DFT results

- Li2CdSiS3Te in Cm: r2SCAN conduction-band effective mass 0.26 m_e
- AgCuIn₂SSeTe₂ in P1, no. 1: HSE06 conduction-band effective mass 0.10 m_e
- BaCsF₃ in R3c, no. 161: PBEsol conduction-band effective mass 0.48 m_e
- ordered Cd₀.₂₅Hg₀.₇₅F₂ in Pm, no. 6: PBEsol conduction-band effective mass 0.25 m_e
- Ag₂F₆Ti in P3̄1m, no. 162: r2SCAN (remark: doubtful) conduction-band effective mass 1.15 m_e
- LiMg2NS in P4/mmm: r2SCAN conduction-band effective mass 0.23 m_e
- BeSb₂Si in I4̄2d, no. 122: HSE06 conduction-band effective mass 0.30 m_e
- Al₂As₃CdGeSb in Cm, no. 8: WC conduction-band effective mass 0.05 m_e